compound & symmetry & case & functional & remark & result \\
\hline
encounter complex for gas-phase conversion of WH$_{2}$Br$_{3}$ and BH$_{3}$ into WH$_{3}$Br$_{2}$ and BH$_{2}$Br by ligand exchange & - & spin doublet & ωB97X-D3(BJ) & - & r(B–Br) for the bond made in the reaction 3.69 Å; bond order (Mayer) of the B–Br bond formed on going from reactants to products 0.00 \\
ZB InP & - & Rh replacing In, total spin moment of 2 μB in the 0 charge state and 3 μB in the -1 charge state & HISS + one-dimensional multiphonon theory with HSE06 coupling & the spin is unsure; such values missed their lab check badly, and real capture can be far faster & electron capture cross-section σ$_{n}$ at room temperature via direct multiphonon emission, defect charge q = 0 before capture 6.2e-24 cm² \\
alpha-quartz GeO2 & P3121 & Mg on Ge's site, in its lowest form at each charge & DD-r²SCAN & not checked against measurements & relaxation volume in charge state -1 with the Fermi level at the valence band maximum 9.0 Å³; defect relaxation volume in charge state -1 at E$_{F}$ = E$_{CBM}$ 1.4 Å³ \\
polar orthorhombic (Pca21) Hf0.5Zr0.5O2 with Zn on 3.12% of the cation sites and compensating vacancies on 1.56% of the O sites & - & (111) film at -2% biaxial strain, one quasi-random Zr16Hf15ZnO63 cell, uniform polarization reversal with oxygen crossing the cation planes, through Pbcm & r²SCAN+rVV10 & this method missed its lab check; real films switch at far lower fields & intrinsic coercive field for forward switching, from the steepest slope of the energy path 14.6 MV/cm; intrinsic coercive field for backward switching, from the steepest slope of the energy path 15.0 MV/cm \\
self-trapped holes (a peroxide at charge +2) in amorphous In-Ga-Zn oxide (In:Ga:Zn = 5:1:3) & - & average for sites at the top of the valence band & r2SCAN & a learned potential made the glass; not checked against measurements, and a related check on crystals missed & (+2/0) thermodynamic transition level above the valence band edge -0.08 eV \\
amorphous Ga-Zn oxide (Ga:Zn = 1:5) & - & O atom (bonded to 4 Zn; 3.01 Å from the defect) at interstitial H (charge -1; as a hydroxyl; nearest metals Zn at 2.2 Å, Zn at 2.3 Å, Zn at 2.3 Å, Zn at 2.4 Å and Zn at 2.5 Å) & LAK on r²SCAN geometries & such values missed their lab check; a learned potential made the glass; it may ionize in a larger cell; metals trap two of the electrons, and in HSE06 such forms are almost never as stable as charge +1 & ¹⁷O QCC (C_Q) 1.50 MHz \\
zinc-blende GaAs & #216 & defect pair of Si replacing Ga and a Ga vacancy defect, charge 0, spin 1, about C1 symmetry, nucleus: As with 3 Ga at 2.45 to 2.46 Å, with the most spin & PBEsol on HSE06 geometries & the ground state is unsure; the isotropic part lacks core polarization; in a test radical the isotropic part was over 25% off the all-electron value & ⁷⁵As isotropic hfcc 100 MHz; ⁷⁵As anisotropic HFCC (A∥ − A$_{iso}$)/2 56.4 MHz \\
hydroxylated w-ZnO(0001) with a bridging OH coverage of 5.6 nm⁻² & - & surface Zn atom (bonded to 4 O, and to F of the adsorbate; 1.1 Å below the adsorbate-free surface's top heavy atom) beside intact adsorbed ClF3, 0.92 nm⁻² coverage & PBEsol ΔSCF on r²SCAN+rVV10 geometries & its lab check passed, but had no case like this; the slab has an unscreened polarization field; partly dissociated, with a bond stretched by over 18%; the slab's own field lowers the top's lines by roughly 0.2 eV against the substrate's; its calibration, in a metal, may not carry over; at best metastable, as a reacted form is lower; a bond of the surface opens & E$_{B}$(Zn 2p3/2) (adsorbate-free surface E$_{vac}$ = 0, calibrated to one experimental line) 1024.26 eV \\
BAs & #216 & under uniaxial tension along [221], all other stress components relaxed & r2SCAN & - & elastic strain energy per atom under a tensile strain of 1% 1.4 meV/atom; elastic strain energy per atom under a tensile strain of 2.5% 8.5 meV/atom; elastic strain energy per atom under a tensile strain of 5% 32.1 meV/atom; elastic strain energy per atom under a tensile strain of 7.5% 68.4 meV/atom; elastic strain energy per atom under a tensile strain of 10% 114.8 meV/atom; elastic strain energy per atom under a tensile strain of 12.5% 168.9 meV/atom \\
F diffusion along the Σ3 (110) twist grain boundary in bcc Mo & - & - & r2SCAN & this method missed its lab check & F_i migration barrier, [1$\bar{1}$2] direction 0.62 eV; F_i migration barrier, [1$\bar{1}$$\bar{1}$] direction 0.72 eV \\
2H-WSe$_{2}$ & - & defect pair of Cl replacing Se and Cl replacing Se, 2H polytype, at the measured lattice, charge 0, D3h symmetry, atom: the other of the defect's two Cl, with 3 W as neighbours & r2SCAN & the structure may be metastable in r2SCAN & on-site IFC along the stiffest principal axis (rest of the lattice fixed) 7.49 eV/Å²; intermediate principal value of the onsite force-constant tensor Φ$_{ii}$ (all other atoms clamped) 5.58 eV/Å²; smallest eigenvalue of the on-site force-constant matrix with all other atoms held fixed 5.50 eV/Å² \\
gaseous TiCpBr2 & - & name: dibromo(cyclopentadienyl)titanium & binary-encounter-Bethe (BEB) theory on Hartree-Fock orbitals with an ωB97M-V threshold & not checked against measurements; its ionization threshold is unsure & Maxwell-averaged electron ionisation rate coefficient ⟨σv⟩ at T$_{e}$ = 2 eV 7e-16 m³/s; Maxwell-averaged electron ionisation rate coefficient ⟨σv⟩ at T$_{e}$ = 3 eV 5.4e-15 m³/s \\
reaction Ta(CH3)3Cl2(g) + (CH3)2NNH2(g) → TaN(s) + HCN(g) + H2(g) + 4 CH3(g) + 2 HCl(g) & - & - & r²SCAN+rVV10//rev-vdW-DF2 & this method missed its lab check, putting depositions too far uphill & electronic energy of reaction 6.58 eV; ΔG at 200 °C with each gas at 1 bar 1.75 eV; ΔG at 300 °C with each gas at 1 bar 0.93 eV; ΔG at 400 °C with each gas at 1 bar 0.11 eV \\
formation of [Ag(C$_{3}$H$_{4}$N$_{2}$)$_{2}$]⁺ from [Ag(C$_{3}$H$_{4}$N$_{2}$)(H$_{2}$O)$_{2}$]⁺ and C$_{3}$H$_{4}$N$_{2}$ in water with loss of 2 H$_{2}$O & - & ligand, in any protonation state: pyrazole & ωB97M-V/SMD//B3LYP-D4 with 12 explicit outer waters & this method missed its lab check; the method's mean absolute error on like measurements is 2.5 log units & log K for binding at 25 °C 2.4; Δ$_{r}$G° at 25 °C -14.0 kJ mol⁻¹ \\
Pt(CH$_{2}$CHCH$_{2}$)$_{2}$* fragmentation step giving Pt(CH$_{2}$CHCH$_{2}$)* + CH$_{2}$CHCH$_{2}$* on an Pt(111) slab & - & - & r²SCAN+rVV10//rev-vdW-DF2 & the same calculation in rev-vdW-DF2 missed its lab check & transition-state energy relative to the adsorbed reactant 0.54 eV; E$_{TS}$ relative to the gas-phase reactant -3.30 eV \\
interstitial C in the subsurface of Al/Ru-terminated RuAl(110) & - & 1.3 C nm⁻², minimum-energy site for 2.15 Å ≤ depth ≤ 4.3 Å & rev-vdW-DF2 & - & C height above the topmost atoms of the clean surface -3.12 Å; distance between C and the closest Al atom 1.94 Å; distance between C and the closest Ru atom 2.03 Å; QTAIM charge of C -1.45 e \\
amorphous InGaZnO$_{4}$ (bare surface) & - & etch step NF3(g) → F (on 2 Zn) + NF2 (on 1 O) (NF3 breaking its N-F bond), lateral cell size: 1.16 nm² & transition-state theory on RPBE//r²SCAN+rVV10 & not checked against measurements; one patch of a glass that a learned potential made & log10(r/s⁻¹) for barrier crossing per vacant site from the gas at 1 Torr and 25 °C -5.2; log10(r/s⁻¹) for barrier crossing per vacant site from the gas at 1 Torr and 250 °C -2.2; log10(r/s⁻¹) for barrier crossing per vacant site from the gas at 1 Torr and 600 °C -0.4 \\
reaction AlHI$_{2}$* → AlHI* + I* on Al-terminated D023-ZrAl$_{3}$(110) & - & - & harmonic transition-state theory on rev-vdW-DF2 & this method missed its lab check on barriers & log10(k$_{1}$/s⁻¹), forward step, T = 200 °C 10.7; log10(k$_{1}$/s⁻¹), forward step, T = 300 °C 11.0; log10(k$_{1}$/s⁻¹), forward step, T = 400 °C 11.2; base-10 logarithm of the per-site reverse rate constant in s⁻¹ at 300 °C and unit coverages 11.8; base-10 logarithm of the reactive sticking coefficient at 300 °C 0.0 \\
amorphous In-Ga oxide (In:Ga = 1:5) & - & O atom (bonded to 1 In and 2 Ga; 2.64 Å from the defect) at interstitial H (charge -1; as H on metal; nearest metals In at 1.7 Å, Ga at 2.3 Å, Ga at 2.7 Å, Ga at 2.9 Å and Ga at 3.0 Å) & HSE06 on r²SCAN geometries & such values missed their lab check; a learned potential made the glass; usually not the lowest form at this charge; includes a lasting rearrangement of the glass & ¹⁷O QCC (C_Q) 6.21 MHz \\
transition state of the gas-phase addition Nb((CH3)3CN)(N(CH3)2)3 + BH3 → NbH(BH2NC(CH3)3)(N(CH3)2)3 & - & singlet PES, step 2/2 & ωB97X-D3(BJ) & - & length of the B–H bond that is cleaved in the reaction 2.02 Å; Mayer bond order of the B–H bond broken in the reaction 0.15; r(Nb–H) for the bond made in the reaction 1.77 Å; bond order (Mayer) of the Nb–H bond formed on going from reactants to products 0.82; r(B–N) for the bond made in the reaction 1.41 Å; bond order (Mayer) of the B–N bond formed on going from reactants to products 1.24 \\
theta-Al$_{2}$O$_{3}$ & #12 & defect pair of Hf replacing Al and an Al vacancy defect, charge -1, spin 1/2, on the Al site with 4 O at a mean 1.77 Å and the Al site with 6 O at a mean 1.93 Å, about Cs symmetry, nucleus: Al with 6 O at 1.80 to 2.08 Å, part of the defect, 6.32 Å from the atom with the most spin & DD-PBE0 on HSE06 geometries & the isotropic part lacks core polarization & a$_{iso}$(²⁷Al) -0.01 MHz; ²⁷Al anisotropic hyperfine constant b (A∥ = a + 2b) 0.07 MHz \\
Al adatom on Pd(100) & - & - & RPBE & the same calculation in r2SCAN+rVV10 missed its lab check on barriers; the program warned about an electronic state; the slab's magnetism may be an artefact & activation energy for adatom exchange with a surface atom 0.368 eV \\
amorphous In-Zn mixed oxide with a molar In-to-Zn ratio of 1:2 & - & O atom (bonded to 2 In and 2 Zn; 3.88 Å from the defect) at an O vacancy holding one H (charge -1; as H on metal; the missing O was bonded to 2 In and 2 Zn; nearest metals Zn at 1.9 Å, In at 2.1 Å, In at 2.3 Å, Zn at 2.7 Å and Zn at 3.2 Å) & LAK on r²SCAN geometries & such values missed their lab check; a learned potential made the glass; it may ionize in a larger cell; metals trap two of the electrons, and in HSE06 such forms are almost never as stable as charge +1 & ¹⁷O QCC (C_Q) 1.40 MHz \\
luzonite Ga3AlAs4 & P-43m & interstitial Si, an ordered alloy & r²SCAN with HSE06 band edges & a charge may not be stable; a lower state may be missing; a further charge may be stable & minimum stable charge state -2 e \\
amorphous Ga-Zn mixed oxide with a molar Ga-to-Zn ratio of 5:1 & - & Ga atom (bonded to 4 O; 2.89 Å from the defect) at an O vacancy (charge +2; the missing O was bonded to 3 Ga; nearest metals Ga at 2.0 Å, Ga at 2.1 Å, Ga at 2.7 Å, Ga at 2.9 Å and Ga at 3.3 Å) & r2SCAN & such values missed their lab check; a learned potential made the glass; includes a lasting rearrangement of the glass & NQCC C_Q for Ga-71 14.4 MHz; asymmetry parameter η of the electric field gradient tensor 0.41 \\
amorphous In-Zn mixed oxide with a molar In-to-Zn ratio of 5:1 & - & In atom (bonded to 6 O at 2.10 to 2.22 Å), melt-quench model no. 3, without defects & LAK on r²SCAN geometries & such values missed their lab check, which had only other elements; a learned potential made the glass & ¹¹⁵In C_Q -146 MHz \\
monoclinic ZrO$_{2}$ & #14 & Pt replacing Zr, charge -1, spin 1/2, about C1 symmetry, nucleus: Pt with 6 O at 1.98 to 2.29 Å, part of the defect and with the most spin & HSE06 & this charge is never the stable one & atomic spin population (Voronoi partitioning) 0.662 electrons; site-projected net spin of s character (PAW sphere) 0.014 electrons; spin-up minus spin-down p occupation in the atom's PAW sphere 0.002 electrons; N$_{d}$↑ − N$_{d}$↓ in the atom's PAW sphere 0.641 electrons \\
regular O atom near the interface of HfO$_{2}$ on Si(001) & - & 0.3 Å into the amorphous HfO2 from interface 1, the upper (001) face of Si against HfO2, total charge +1, reaction: H in a bond of the channel → H on the interface's O & HISS + transition-state theory with a kT/h prefactor & one path at one site in one model; more than one step, with one saddle converged; not checked against measurements & log10 of the forward rate constant (s⁻¹) from the ZPE-corrected barrier at 125 °C -12.3; log10 of the forward rate constant (s⁻¹) from the ZPE-corrected barrier at 400 °C -1.8; log10 of the ZPE-corrected reverse rate constant in s⁻¹ at 125 °C -2.3; log10 of the ZPE-corrected reverse rate constant in s⁻¹ at 400 °C 4.1 \\
interstitial hydrogen near the interfaces of Si$_{3}$N$_{4}$ with the two polar faces of GaN & - & amorphous Si$_{3}$N$_{4}$ side of interface 1, 1.0 Å in, GaN Ga face (0001), bonds to 1 N when q = +1, to 1 Si when q = -1 & HSE06 & one site in one model; a metastable level; the defect moves or rebonds away from this site; this method missed its lab check; includes rebonding & trap energy E$_{T}$ − E$_{v}$ in GaN band-edge reference, vertical transition 0 → -1 3.92 eV; energy gained by relaxing the defect in charge state -1 from the geometry of charge state 0 2.55 eV; mass-weighted structural difference between the equilibrium geometries in charge states 0 and -1 6.6 amu^½ Å \\
Ru & P63/mmc & ordered alloy with P on 1 of 16 Ru sites, neutral Ru15P cell of symmetry Pm, in tension along [0001], other stresses relaxed & r2SCAN & run without spin, though a magnetic state lies lower at the highest stress; the cell distorts with no load, and only one orientation of that was followed & volumetric strain at a tensile strain of 10.6% 6.4 %; volumetric strain at a tensile strain of 11.2% 6.7 %; volumetric strain at a tensile strain of 12.5% 7.3 % \\
amorphous In-Ga mixed oxide with a molar In-to-Ga ratio of 1:2 & - & O atom (neighbours Ga at 1.86 Å (which has 4 O), Ga at 1.86 Å (4 O), In at 2.19 Å (5 O); 3.72 Å from the defect) at an O vacancy (charge 0; the missing O was bonded to 1 In and 2 Ga; nearest metals Ga at 1.6 Å, In at 1.7 Å, Ga at 1.9 Å, Ga at 3.0 Å and Ga at 3.4 Å), broadening width 1 eV, energies corrected to reproduce the experimental peak in ZnO & LAK with a full core hole on r²SCAN geometries & not checked against measurements; a learned potential made the glass & O K-edge absorption cross section at the 1st of 4 peaks 1.06 Mb; X-ray absorption cross-section σ at the 2nd of 4 O K-edge peaks 0.97 Mb; σ$_{abs}$ at the 3rd of 4 O K-edge peaks 0.42 Mb; σ$_{abs}$ at the 4th of 4 O K-edge maxima 0.46 Mb \\
Si-I & - & defect pair of substitutional Ga and Co in an interstitial position, charge 0, spin 1, about C3v symmetry, nucleus: Si with 4 Si at 2.35 to 2.36 Å, 4.49 Å from the atom with the most spin, mean of 6 alike & DD-PBE0 on HSE06 geometries & - & atomic spin population (Voronoi partitioning) 0.011 electrons \\